Y8RuAl3 [No. 186] by r²SCAN -> N_4d(EF) of Y in states/(eV·Y atom) 0.85, N_4d(EF) of Ru in states/(eV·Ru atom) 0.37, N_3p(EF) of Al in states/(eV·Al atom) 0.34
MnPdPtGa [No. 119] by r²SCAN -> maximum local spin magnetic moment μ_spin within a sphere 4.06 μ_B
VRu2Rh [P4/mmm] by HSE06 -> calculated electronic band gap 0.00 eV
CaY2Ir2 [No. 127] by r²SCAN -> bare Drude plasma energy 3.09 eV, smallest principal Drude plasma energy ħω_p 2.47 eV, energy of the lowest plasmon mode 9.64 eV, localized surface plasmon resonance quality factor −ε1/ε2 at 633 nm 0.11, fraction of incident sunlight absorbed by an opaque specimen 43 %, visible light transmittance of a 10 nm film 28 %
Na2ZnSi2O6 [No. 43] by r²SCAN -> electron m* (∥ c) 0.47 mₑ, effective electron mass in the b direction 0.49 mₑ, electron effective mass along [100] 0.49 mₑ
Ba2SrRhO6 [No. 225] by r²SCAN -> effective mass of electrons 1.10 mₑ
Y3Mg2Pd2 [No. 65] by r²SCAN -> shear modulus of elasticity 25.9 GPa, E 67.7 GPa, Poisson's ratio 0.31, mass per unit volume 5.12 g/cc, incompressibility K 57.7 GPa, elastic anisotropy index Aᵁ 2.1
YMg2MnH8 [No. 164] by r²SCAN -> convex hull distance ΔE_hull 17 meV atom⁻¹, cohesive energy 2.85 eV per atom, mass per unit volume 3.28 g/cc
RbKSe3 [Cmc21] by r2SCAN+rVV10 -> mean atomic volume 31.4 Å3/atom
C6H21BN3P [Cc] by r2SCAN+rVV10 -> number of electrons in occupied 3p states per P atom 2.0, centroid of the occupied P 3p PDOS (E_VBM = 0) -5.70 eV, number of electrons in occupied 2p states per N atom 3.5, centroid of the occupied N 2p PDOS (E_VBM = 0) -4.00 eV
C4H6CdClN2O4P [No. 2] by r2SCAN+rVV10 -> calculated Eg^dir 3.22 eV
La2Pt6SiSb [No. 59] by r²SCAN -> principal EFG component Vzz at the La site -2.80 ×10²¹ V/m², ηQ(La) 0.85, magnitude of the La quadrupole coupling constant 14.0 MHz, frequency of the uppermost La NQR line 2.76 MHz, principal EFG component Vzz at the Si site -2.13 ×10²¹ V/m², ηQ(Si) 0.56